formula, symmetry, method, calculated band gap [eV]
Ti4V7MoO28, No. 1, HSEsol, 1.29